Computed values

Ho₂SbO₂ (space group I4/mmm) by r2SCAN → shear modulus μ 37.7 GPa, E-modulus 98.4 GPa, negative ratio of transverse to axial strain 0.30, mass density 8.38 g/cc, bulk modulus −V(∂P/∂V) 82.6 GPa, A^U 1.0
Sc2HfIr2 (space group P-3m1) by r2SCAN → shear modulus μ 56.2 GPa, E-modulus 149 GPa, negative ratio of transverse to axial strain 0.33, mass density 11 g/cc, bulk modulus −V(∂P/∂V) 143 GPa, A^U 0.61
TbNi₄B (space group P6/mmm) by r2SCAN → shear modulus μ 84.2 GPa, E-modulus 218 GPa, negative ratio of transverse to axial strain 0.29, mass density 9.22 g/cc, bulk modulus −V(∂P/∂V) 175 GPa, A^U 0.05
C₆H₁₂O₄S (space group P2₁) by r²SCAN+rVV10 → shear modulus μ 11.3 GPa, E-modulus 28.8 GPa, negative ratio of transverse to axial strain 0.28, mass density 1.67 g/cc, bulk modulus −V(∂P/∂V) 20.1 GPa, A^U 1.1
Sc4FeSb (space group C2/c) by r2SCAN → shear modulus μ 27.7 GPa, E-modulus 72.6 GPa, negative ratio of transverse to axial strain 0.31, mass density 4.50 g/cc, bulk modulus −V(∂P/∂V) 63.6 GPa, A^U 1.7
Cr₃NiAs₄ (space group P2/m) by r2SCAN → shear modulus μ 63.0 GPa, E-modulus 158 GPa, negative ratio of transverse to axial strain 0.25, mass density 6.60 g/cc, bulk modulus −V(∂P/∂V) 106 GPa, A^U 0.44
monoclinic Zn₃(BO₃)₂ by r2SCAN → shear modulus μ 31.3 GPa, E-modulus 84.8 GPa, negative ratio of transverse to axial strain 0.36, mass density 4.25 g/cc, bulk modulus −V(∂P/∂V) 76.9 GPa, A^U 3.1
MgAg₇Al₄ (space group P-3m1) by r2SCAN → shear modulus μ 29.4 GPa, E-modulus 80.3 GPa, negative ratio of transverse to axial strain 0.37, mass density 7.41 g/cc, bulk modulus −V(∂P/∂V) 100 GPa, A^U 9.7
InIrSe3 (space group R-3) by r²SCAN+rVV10 → shear modulus μ 25.0 GPa, E-modulus 65.2 GPa, negative ratio of transverse to axial strain 0.30, mass density 7.40 g/cc, bulk modulus −V(∂P/∂V) 50.2 GPa, A^U 1.1
Sc₇Ir₂Te₂ (space group Imm2) by r2SCAN → shear modulus μ 35.4 GPa, E-modulus 93.4 GPa, negative ratio of transverse to axial strain 0.32, mass density 6.53 g/cc, bulk modulus −V(∂P/∂V) 84.3 GPa, A^U 0.44
Y₁₂Ni₆Au (space group Im-3) by r2SCAN → shear modulus μ 19.8 GPa, E-modulus 53.4 GPa, negative ratio of transverse to axial strain 0.35, mass density 5.98 g/cc, bulk modulus −V(∂P/∂V) 58.0 GPa, A^U 0.00
La₆In₂Ga (space group P-62m) by r2SCAN → shear modulus μ 14.1 GPa, E-modulus 38.0 GPa, negative ratio of transverse to axial strain 0.34, mass density 6.27 g/cc, bulk modulus −V(∂P/∂V) 40.8 GPa, A^U 0.25
Ta₄Ir₅Sb₅ (space group I-4) by r2SCAN → shear modulus μ 69.3 GPa, E-modulus 183 GPa, negative ratio of transverse to axial strain 0.32, mass density 12.9 g/cc, bulk modulus −V(∂P/∂V) 173 GPa, A^U 0.14
Ti₄BTe₂ (space group I4/m) by r2SCAN → shear modulus μ 52.0 GPa, E-modulus 129 GPa, negative ratio of transverse to axial strain 0.24, mass density 6.10 g/cc, bulk modulus −V(∂P/∂V) 80.3 GPa, A^U 0.18
SrLaCuSi₃ (space group Fmmm) by r2SCAN → shear modulus μ 60.4 GPa, E-modulus 145 GPa, negative ratio of transverse to axial strain 0.20, mass density 4.71 g/cc, bulk modulus −V(∂P/∂V) 78.4 GPa, A^U 0.14
HfSn(BO₃)₂ (space group R-3) by r2SCAN → shear modulus μ 47.9 GPa, E-modulus 126 GPa, negative ratio of transverse to axial strain 0.32, mass density 5.72 g/cc, bulk modulus −V(∂P/∂V) 107 GPa, A^U 1.8